[LAK on r2SCAN geometries] amorphous mixed oxide of indium, gallium and zinc in the atomic proportions 2:3:1, O atom (bonded to 1 In and 2 Ga; 2.66 Å from the defect) at an O vacancy (charge +2; the missing O was bonded to 2 In and 1 Ga; nearest metals In at 2.1 Å, In at 2.4 Å, Ga at 2.8 Å, Ga at 3.1 Å and Zn at 3.3 Å) (remark: such values missed their lab check; a learned potential made the glass; includes a lasting rearrangement of the glass): ¹⁷O C_Q = 4.46 MHz
[HSE06 on r2SCAN geometries] amorphous mixed oxide of indium, gallium and zinc in the atomic proportions 4:2:3, O atom (bonded to 2 In and 2 Zn; 3.55 Å from the defect) at an O vacancy holding two H (charge 0; as two H on metals; the missing O was bonded to 1 In, 1 Ga and 2 Zn; nearest metals Ga at 1.6 Å, Zn at 1.9 Å, In at 2.5 Å, Zn at 2.7 Å and Zn at 3.4 Å) (remark: such values missed their lab check; a learned potential made the glass): ¹⁷O C_Q = 2.13 MHz
[r2SCAN] a-InZnO (In:Zn = 1:5), O atom (bonded to 2 In and 2 Zn; to 2 In and 1 Zn without the defect; 3.45 Å from the defect) at interstitial H (charge -1; as a hydroxyl; nearest metals Zn at 2.5 Å, Zn at 2.5 Å, Zn at 2.5 Å, Zn at 2.6 Å and Zn at 3.1 Å) (remark: such values missed their lab check; a learned potential made the glass; it may ionize in a larger cell; metals trap two of the electrons, and in HSE06 such forms are almost never as stable as charge +1): ¹⁷O C_Q = 3.04 MHz, η (EFG) = 0.72
[r2SCAN] a-GaZnO (Ga:Zn = 1:2), O atom (neighbours Ga at 1.89 Å (which has 5 O), Zn at 1.96 Å (3 O), Zn at 1.97 Å (4 O), Zn at 2.02 Å (4 O); 2.76 Å from the defect) at an O vacancy holding one H (charge +1; as H on metal; the missing O was bonded to 1 Ga and 2 Zn; nearest metals Ga at 1.7 Å, Zn at 1.9 Å, Zn at 3.3 Å, Zn at 3.3 Å and Ga at 3.3 Å) (remark: such values missed their lab check; a learned potential made the glass): ¹⁷O C_Q = 3.01 MHz, η (EFG) = 0.83
[r2SCAN] amorphous mixed oxide of indium, gallium and zinc in the atomic proportions 1:1:4, O atom (bonded to 1 Ga and 3 Zn; 3.28 Å from the defect) at interstitial H (charge -1; as H on metal; nearest metals Zn at 1.7 Å, In at 2.0 Å, Zn at 2.8 Å, In at 3.3 Å and Zn at 3.4 Å) (remark: such values missed their lab check; a learned potential made the glass; usually not the lowest form at this charge): ¹⁷O C_Q = -2.66 MHz, η (EFG) = 0.88
[r2SCAN] amorphous In-Ga-Zn oxide (In:Ga:Zn = 3:2:1), O atom (bonded to 2 Ga and 1 Zn at 1.83 to 2.04 Å), defect-free, quenched sample 7 (remark: such values missed their lab check; a learned potential made the glass): ¹⁷O C_Q = 5.47 MHz, η (EFG) = 0.73
[LAK on r2SCAN geometries] InGaZnO4 in a low-density amorphous state at 5.24 g/cm³, O atom (bonded to 2 Ga and 2 Zn; 3.78 Å from the defect) at an O vacancy with one H 2.5 Å away (charge -1; as H on metal; the missing O was bonded to 2 In and 2 Zn; the metals nearest to the vacant site are In at 1.7 Å, Zn at 1.8 Å, In at 2.1 Å, Zn at 2.3 Å and Ga at 3.4 Å) (remark: such values missed their lab check; a learned potential made the glass; it may ionize in a larger cell; metals trap two of the electrons, and in HSE06 such forms are almost never as stable as charge +1): ¹⁷O C_Q = -2.84 MHz
[r2SCAN] a-InGaO (In:Ga = 2:1), O atom (bonded to 2 In and 1 Ga; 3.64 Å from the defect) at interstitial H (charge +1; as a hydroxyl; nearest metals In at 2.5 Å, Ga at 2.6 Å, In at 2.6 Å, Ga at 2.8 Å and In at 2.8 Å) (remark: such values missed their lab check; a learned potential made the glass): ¹⁷O C_Q = 5.23 MHz, η (EFG) = 0.79
[HSE06 on r2SCAN geometries] amorphous mixed oxide of indium, gallium and zinc in the atomic proportions 2:1:2, O atom (bonded to 2 In, 1 Ga and 1 Zn; 2.64 Å from the defect) at an O vacancy (charge 0; the missing O was bonded to 2 In and 2 Ga; nearest metals In at 1.9 Å, Ga at 2.1 Å, Ga at 2.2 Å, In at 2.4 Å and Zn at 2.9 Å) (remark: such values missed their lab check; a learned potential made the glass; it may ionize in a larger cell; the sign means little, as η is near 1): ¹⁷O C_Q = 2.09 MHz
[LAK on r2SCAN geometries] a-InZnO (In:Zn = 2:1), O atom (bonded to 3 In and 1 Zn; 3.56 Å from the defect) at an O vacancy (charge +2; the missing O was bonded to 4 In; nearest metals In at 2.4 Å, In at 2.4 Å, In at 2.7 Å, In at 2.9 Å and Zn at 3.6 Å) (remark: such values missed their lab check; a learned potential made the glass): ¹⁷O C_Q = 2.77 MHz
[LAK on r2SCAN geometries] a-InGaO (In:Ga = 1:5), O atom (bonded to 3 Ga; 2.93 Å from the defect) at interstitial H (charge -1; as H on metal; nearest metals Ga at 1.5 Å, In at 2.5 Å, Ga at 2.8 Å, Ga at 2.9 Å and Ga at 3.2 Å) (remark: such values missed their lab check; a learned potential made the glass; usually not the lowest form at this charge): ¹⁷O C_Q = 3.90 MHz
[r2SCAN] amorphous mixed oxide of indium, gallium and zinc in the atomic proportions 10:1:1, O atom (bonded to 3 In and 1 Ga; 2.98 Å from the defect) at interstitial H (charge +1; as a hydroxyl; nearest metals In at 2.6 Å, Ga at 2.7 Å, In at 2.7 Å, In at 3.3 Å and In at 3.4 Å) (remark: such values missed their lab check; a learned potential made the glass; includes a lasting rearrangement of the glass): ¹⁷O C_Q = -1.70 MHz, η (EFG) = 0.44